Computed values

compound  symmetry  case  functional  remark  conduction-band effective mass [m0]
AgAlO2 (silver aluminium oxide)  R3m  at a pressure of 4.5 GPa  RPBE+D3+SOC  -  0.33
Al4PAs2Sb  Amm2  -  vdW-DF-cx  -  0.17
MgZnSSe  P3m1  -  LDA  -  0.16
Sr2SnS4  Ama2  -  mBJ  -  0.93
MoWS4  -  sheet  PW91  -  0.40
Y2ScBiO6  R3  -  PBEsol  -  3.95
MgTiO3  P4mm  -  LDA  doubtful  0.87
HfCl4  P2/c  -  optB88-vdW  -  2.32
Pb2SrP2O8  R-3m  with the lattice vectors of Ba2SrP2O8  PBEsol  -  0.60
CdMgZn2Se4  P-42m  -  SCAN  -  0.13
BaTiO2S  P4/mmm  -  GLLB-SC  -  0.53
cubic perovskite potassium zinc trifluoride  -  -  PBE  -  0.45
Y2Si2O7 (YPS)  P21/m  -2% [100] uniaxial strain  revPBE  -  0.49
γ-HMnO2  P21/c  at a pressure of 8 GPa  PBEsol  doubtful: the gap is so narrow that the bands may be inverted  1.56
Zn4HgTe5  Imm2  -  GLLB-SC  -  0.07
Li2SrSnS4  I-42m  +1.2% [100] uniaxial strain  PBE  doubtful  0.48
CdI2 (cadmium diiodide)  P42/nmc  with the lattice vectors of HgI2  rVV10  -  0.21
Si3Ge3N8  Pm  -1.5% equibiaxial strain in (001)  PBEsol  -  0.39
K2NaAlF6 (dipotassium sodium aluminum hexafluoride)  Fm-3m  +1.5% equibiaxial strain in (111)  PBE  -  0.54
half-Heusler LuNiSb  F-43m  -  PBE  doubtful: the gap is so narrow that the bands may be inverted  0.70
W4S7Se  P3m1  -  r2SCAN  doubtful  0.58
YSc6InN8  C2/m  -  PBE  -  0.28
Ga3AlAs3Sb  Pmm2  -  LDA  doubtful: the gap is so narrow that the bands may be inverted  0.02
Sc2GeSiO7  Cm  -  mBJ  -  3.11